Calculated properties

## Ag1 Al4 Co2 Ir1 [R-3m], (11-20) surface plane, t_film = 8.4 Å
PBEsol results
work function φ: 4.9 eV

## PbC4O4 [I41/amd], neutral O interstitial, 36-atom cell, from the pure elements
r2SCAN+rVV10 results
formation energy E_f: 2.4 eV